Computed values

Within r²SCAN+rVV10, Na4HgP2 (R-3m, rhombohedral) (remark: doubtful: it includes the strain energy of another functional's geometry) is found to have an E_f of -0.45 eV atom⁻¹. Within optB88-vdW, Ca2In (Pnma, orthorhombic) (+1% biaxial strain in the (001) plane) is found to have a density of states within about 0.4 eV of the Fermi energy of 0.821 states/eV per atom, an E_strain of 1.188 meV/atom and a mean biaxial stress (tension positive) of 0.567 GPa. Ag2Sn2SiGeSe8 (C2) (-3% biaxial strain in the (010) plane, other dimensions held) was studied in PBEsol, where its density of states within about 0.4 eV of the Fermi energy equals 0.358 states/eV per atom, its E_strain equals 7.536 meV/atom and its mean biaxial stress (tension positive) equals -1.547 GPa. Within HSE12s, Zr4WC4 (I4/m, tetragonal) is found to have an average volume per atom of 13.5 Å3/atom.